Compound	Symmetry	Theory	Result
ReTaB	No. 189	r2SCAN meta-GGA	shear modulus 205 GPa; Young's modulus 509 GPa
Fe4Rh3Pd	Im-3m	r2SCAN meta-GGA	shear modulus 52 GPa; Young's modulus 144 GPa
PdP	No. 61	the learned potential PET-MAD, at its own relaxed structure and not DFT's	volume in a learned potential, at its own relaxed structure 15.70 Å³ per atom; formation energy in a learned potential, at its own relaxed structures -0.380 eV per atom; energy above rivals in a learned potential, at its own relaxed structures 126 meV per atom
WSb2F	No. 1	r²SCAN+rVV10	energy of formation -0.79 eV/atom